First-principles data

## SrCoTeO₅ [C2/c, No. 15]
r²SCAN+U results
formation enthalpy: -1.88 eV/atom